Computed values

CoAsO₄ (C2/m, No. 12)
functional: vdW-DF2
remark: doubtful
electron effective mass m*: 1.04 m₀

defect chalcopyrite mercury gallium selenide (I4̄, No. 82), +3% uniaxial strain along [001]
functional: DFT-r2SCAN
electron effective mass m*: 0.14 m₀